Computed values

formula; space group; case; functional; remark; result; experiment
2H-CSi; -; [11-20]–[1-100] shear strain: +2.4%; DSH; -; computed smallest direct gap 5.203 eV; unstrained CSi (cubic, F-43m): smallest direct gap = 6.0 eV (300 K)
wurtz-stannite CdCu2S4Si; -; -; HSE06; -; computed smallest direct gap 2.340 eV; band gap = 2.45 eV (orthorhombic)
AgNO3; R-3c; [0001]–[11-20] shear strain: +3%; r²SCANh; -; computed smallest direct gap 3.053 eV; -
CdSeTeZn; Pmm2; (001)-plane biaxial strain: +1%; Hartree-Fock; -; computed smallest direct gap 7.326 eV; -
Br6KNaPb2; R3; +2.4% uniaxial strain parallel to [1-100]; HSE06; -; computed smallest direct gap 3.559 eV; -
AlLiO4Zn2; I-42m; -; HSE06; -; "computed smallest direct gap 4.301 eV; hole mass (harmonic mean over directions) 1.030 m_e"; -
Ag8F6S; R-3; (10-10)-plane biaxial strain: +1.5%; HSE06; -; computed smallest direct gap 1.291 eV; -
CuS7SnY3; P63; -; HSE06; -; computed smallest direct gap 2.552 eV; -
Ag2Br4Cl2Hf; C2/m; -; HSE06; -; computed smallest direct gap 3.554 eV; -
Al3Ga2P2Sb3; R3m; at a pressure of 6 GPa; HSE06; -; computed smallest direct gap 1.197 eV; -
CsZnAs; C2/m; at 2 GPa; HSE06; -; computed smallest direct gap 1.872 eV; -
Hg2Se5Zn3; R3m; -; TM; doubtful: the gap is so narrow that the bands may be crossed or inverted; computed smallest direct gap 0.040 eV; -
BeZnSeTe; R3m; +4.5% uniaxial strain along [1-100]; r²SCAN; -; computed smallest direct gap 1.632 eV; -
CsRbK2S2; P4mm; -; HSE12; -; computed smallest direct gap 3.482 eV; -
As3GeHg2PSi; P1; -; HSE06; -; computed smallest direct gap 0.437 eV; -
CLi2S3; P21/m; -; HSE06+D3(BJ); -; "computed smallest direct gap 2.471 eV; hole mass (harmonic mean over directions) 1.265 m_e"; -